Calculated properties

1. Cu2HgSnS2Te2 [Fmm2]: DFT-r2SCAN power reflection coefficient at 589 nm 31.10 %, n at 589 nm 3.051, imaginary part of the refractive index at 589 nm 1.141, n at 193 nm 1.747, imaginary part of the refractive index at 193 nm 1.825
2. C6H8Cl6Cu2N4 [P-1], -1.6% biaxial strain in the (001) plane: rVV10 (remark: not the ground state; doubtful: the gap is so narrow that the bands may be inverted) electron effective mass 2.53 m_0
3. Cu3SF8 [C222]: PBEsol+DMFT theoretical VBM–CBM gap 0.00 eV
4. C2H3P [Cmc21], at 3 GPa: vdW-DF3-opt2 (remark: without LO-TO splitting) top zone-centre optical mode 2924 1/cm